r2SCAN+U run on orthorhombic Na2AlVF7 [Imma] finished: minimum Al–F interatomic distance = 1.79 Å, minimum V–F interatomic distance = 2.05 Å, minimum Na–F interatomic distance = 2.22 Å
r2SCAN meta-GGA run on monoclinic Sm5Ir2 [C2/c] finished: volume = 28 Å^3/atom
r2SCAN meta-GGA run on triclinic Ca3C3Se [P1] finished: bulk elastic modulus = 57 GPa
r2SCAN+rVV10 shifted to the HSE06 gap run on orthorhombic Cs2AgAlAs2 [Ibam] finished: computed energy difference ΔE (absorption onset minus band gap) = 0.41 eV, direct absorption onset at α = 10 μm⁻¹ = 2.49 eV, α_dir(589 nm) = 1.5 per μm, ideal solar cell efficiency η (thickness L = 0.5 μm, direct absorption) = 17.9 %
r2SCAN meta-GGA run on orthorhombic BaCa2Rh [Cmcm] finished: resistivity–mean free path product along the worst axis = 31.9 ×10⁻¹⁶ Ω m²
r2SCAN meta-GGA run on hexagonal Y2Au2GeSi [P-6m2] finished: mean Bader basin volume V_Bader of Y = 15.5 Å³, mean Bader basin volume V_Bader of Au = 26.5 Å³, mean Bader basin volume V_Bader of Ge = 21.5 Å³, mean Bader basin volume V_Bader of Si = 20.4 Å³
r2SCAN meta-GGA run on tetragonal Ta3Mo2Fe [P4/mmm] finished: bandgap calculated with spin–orbit coupling (SOC) = 0.00 eV
r2SCAN meta-GGA run on Sc6GaBi2 [P-62m] finished: Re(ε) at 633 nm = 3.2, imaginary relative permittivity (2nk) at 633 nm = 19
r2SCAN meta-GGA run on olivine-type Mn2SiS4 [Pnma] finished: bulk/shear modulus ratio = 1.96, speed of longitudinal sound waves = 5.67 km s⁻¹, shear-wave speed c_s = 3.12 km s⁻¹, average sound velocity = 3.48 km s⁻¹, Debye temperature = 384 K, κ_L,min = 0.91 W m-1 K-1
r2SCAN meta-GGA run on hexagonal SrAu3Ga [P63/mmc] finished: bandgap calculated with spin–orbit coupling (SOC) = 0.00 eV
r2SCAN meta-GGA run on LaMg6Zn2 [P4/mmm] finished: interband part of Im ε(ω) at a photon energy of 0.5 eV = 83, interband part of Im ε(ω) at a photon energy of 0.75 eV = 41, interband part of Im ε(ω) at a photon energy of 1 eV = 36, interband part of Im ε(ω) at a photon energy of 1.25 eV = 46, interband part of Im ε(ω) at a photon energy of 1.5 eV = 38, interband part of Im ε(ω) at a photon energy of 2 eV = 23
r2SCAN+rVV10 run on Na2CaMgBi2 [Pmc21] finished: electric field gradient (EFG) V_zz at calcium nuclei = 0.85 ×10²¹ V/m², η_Q(Ca) = 0.30, magnitude of the Ca quadrupole coupling constant = 0.838 MHz, highest ν_NQR(Ca) = 0.178 MHz, electric field gradient (EFG) V_zz at magnesium nuclei = 0.83 ×10²¹ V/m², η_Q(Mg) = 0.90